formula, case, functional, remark, result
a-InGaZnO₄ (cooling rate 270 K/ps), "In atom (bonded to 6 O at 2.06 to 2.56 Å), defect-free, quenched sample 3", HSE06 on r²SCAN geometries, "such values missed their lab check, which had only other elements; a learned potential made the glass", quadrupole coupling C_Q of ¹¹⁵In 44 MHz
amorphous In-Ga-Zn oxide (In:Ga:Zn = 5:1:6), "In atom (bonded to 6 O; 3.83 Å from the defect) at interstitial H (charge -1; as H on metal; nearest metals Zn at 1.7 Å, Zn at 1.8 Å, Zn at 2.7 Å, Zn at 3.1 Å and Zn at 3.2 Å)", r2SCAN, "such values missed their lab check, which had only other elements; a learned potential made the glass; usually not the lowest form at this charge", quadrupole coupling C_Q of ¹¹⁵In 196 MHz; field-gradient asymmetry η 0.68
amorphous In-Ga-Zn oxide (In:Ga:Zn = 3:1:2), "In atom (bonded to 6 O; 3.86 Å from the defect) at an O vacancy holding one H (charge +1; as H on metal; the missing O was bonded to 3 In and 1 Zn; nearest metals Zn at 1.8 Å, In at 2.1 Å, In at 2.5 Å, In at 2.6 Å and Zn at 3.6 Å)", LAK on r²SCAN geometries, "such values missed their lab check, which had only other elements; a learned potential made the glass", quadrupole coupling C_Q of ¹¹⁵In -271 MHz
"In-Ga-Zn oxide (amorphous, 4:2:3 metal atomic ratio)", "In atom (bonded to 5 O at 2.06 to 2.25 Å), defect-free, quenched sample 6", r²SCAN with semicore states, "such values missed their lab check, which had only other elements; a learned potential made the glass", quadrupole coupling C_Q of ¹¹⁵In 164 MHz
a-In-Ga-O (cation ratio In:Ga = 1:1), "In atom (bonded to 5 O; 3.43 Å from the defect) at an O vacancy (charge +2; the missing O was bonded to 2 In and 1 Ga; nearest metals Ga at 2.5 Å, In at 2.5 Å, In at 2.6 Å, Ga at 2.7 Å and In at 3.4 Å)", HSE06 on r²SCAN geometries, "such values missed their lab check, which had only other elements; a learned potential made the glass", quadrupole coupling C_Q of ¹¹⁵In 214 MHz
amorphous In2O3, "In atom (bonded to 6 O at 2.12 to 2.28 Å), defect-free, quenched sample 4", r²SCAN with semicore states, "such values missed their lab check, which had only other elements; a learned potential made the glass", quadrupole coupling C_Q of ¹¹⁵In -155 MHz
amorphous In-Ga-Zn oxide (In:Ga:Zn = 3:1:1), "In atom (bonded to 5 O; to 6 O without the defect; 2.42 Å from the defect) at an O vacancy (charge 0; the missing O was bonded to 2 In and 2 Zn; nearest metals In at 1.8 Å, Zn at 2.0 Å, Zn at 2.1 Å, In at 2.4 Å and Zn at 3.2 Å)", r2SCAN, "such values missed their lab check, which had only other elements; a learned potential made the glass", quadrupole coupling C_Q of ¹¹⁵In 296 MHz; field-gradient asymmetry η 0.58
a-In-Ga-O (cation ratio In:Ga = 3:1), "In atom (bonded to 6 O; to 5 O without the defect; 2.64 Å from the defect) at an O vacancy (charge +2; the missing O was bonded to 3 In; nearest metals In at 2.3 Å, In at 2.5 Å, In at 2.6 Å, In at 2.6 Å and Ga at 3.5 Å)", r2SCAN, "such values missed their lab check, which had only other elements; a learned potential made the glass", quadrupole coupling C_Q of ¹¹⁵In 116 MHz; field-gradient asymmetry η 0.35
amorphous In-Zn oxide (In:Zn = 1:1), "In atom (bonded to 5 O; 2.59 Å from the defect) at interstitial H (charge -1; as a hydroxyl; nearest metals In at 2.6 Å, In at 2.6 Å, Zn at 2.7 Å, In at 2.7 Å and In at 2.9 Å)", LAK on r²SCAN geometries, "such values missed their lab check, which had only other elements; a learned potential made the glass; it may ionize in a larger cell; metals trap two of the electrons, and in HSE06 such forms are almost never as stable as charge +1", quadrupole coupling C_Q of ¹¹⁵In -293 MHz